Calculated properties

Compound & System & Method & Remark & Result \\
\hline
Pca2_1 HfO$_2$ (101) slab in vacuum (8 cation layers) & c-axis polarization, 36 Å² cell, 1 H$_2$O added to each surface, 1 H⁺ relocated from the positively poled to the negatively poled surface & r2SCAN+rVV10 & not checked against measurements & distance between cation planes 1 and 2, counting from the positively polarised side 1.640 Å; distance between cation planes 2 and 3, counting from the positively polarised side 1.836 Å; distance between cation planes 3 and 4, counting from the positively polarised side 1.822 Å; distance between cation planes 4 and 5, counting from the positively polarised side 1.810 Å; distance between cation planes 5 and 6, counting from the positively polarised side 1.795 Å; distance between cation planes 6 and 7, counting from the positively polarised side 1.854 Å \\
a free-standing (-101) film of 8 cation layers cut from monoclinic (P21/c) ZrO2 & with 1 × (O replaced by NH) on each face per 35 Å² cell & r2SCAN+rVV10 & not checked against measurements & distance between cation planes 1 and 2, counting inward from the surface (average of top and bottom faces) 1.804 Å; distance between cation planes 2 and 3, counting inward from the surface (average of top and bottom faces) 1.974 Å; distance between cation planes 3 and 4, counting inward from the surface (average of top and bottom faces) 1.994 Å; distance between cation planes 4 and 5, counting inward from the surface (average of top and bottom faces) 1.960 Å \\
a free-standing (001) film of 6 cation layers cut from polar orthorhombic (Pca21) Hf0.5Zr0.5O2 & polar axis c, Hf and Zr in alternate planes, at -1.5% biaxial strain, bare, faces named by its polarization as cut & r2SCAN+rVV10 & not checked against measurements; the film left that phase as it relaxed, and what it became depends on the search & distance between cation planes 1 and 2, counting from the positively polarised side 2.676 Å; distance between cation planes 2 and 3, counting from the positively polarised side 2.680 Å; distance between cation planes 3 and 4, counting from the positively polarised side 2.662 Å; distance between cation planes 4 and 5, counting from the positively polarised side 2.680 Å; distance between cation planes 5 and 6, counting from the positively polarised side 2.676 Å \\
free-standing TiO$_2$ in the rutile structure (P42/mnm, (101) slab, thickness = 2 cation layers) & pristine surface & r2SCAN+rVV10 & not checked against measurements & distance between cation planes 1 and 2, counting inward from the surface (average of top and bottom faces) 2.246 Å \\